Computed values

| Crystal | System | Theory | Remark | Initial-state Bader charge of Ru (no core hole) [e] | Bader charge of Ru with the core hole (hole charge included) [e] | Range of initial-state Ru 3d5/2 core-level shifts among like atoms (max − min) [eV] |
|---|---|---|---|---|---|---|
| clean (0001) surface of ruthenium | surface Ru atom (bonded to 9 Ru, and to Ti and I of the adsorbate; level with the adsorbate-free surface's top heavy atom; one of 3 alike) beside reacted TiI4 (split into I3Ti (on Ru) and I (on Ru)), coverage 0.99 per nm² | r2SCAN on r2SCAN+rVV10 geometries | other products may be lower | -0.17 | -0.42 | 0.06 |